First-principles data

Q: What does PW91 give for ordered LaPt$_2$Ga$_{1.5}$Al$_{1.5}$ in P6/mmm?
A: The near-Fermi-level density of states (DOS, window half-width ≈ 0.4 eV) is 0.415 states/eV per atom.

Q: What does GGA-PBEsol give for neutral $\mathrm{Va_{Mn}}$ in MnB$_2$ (manganese diboride) in P6/mmm (24 atoms per supercell)?
A: The near-Fermi-level density of states (DOS, window half-width ≈ 0.4 eV) is 0.323 states/eV per atom, the spin polarization near E$_F$ is 18.51 %, the total spin magnetic moment of the cell is 3.651 μ_B and the maximum site-projected spin moment is 2.204 μ_B.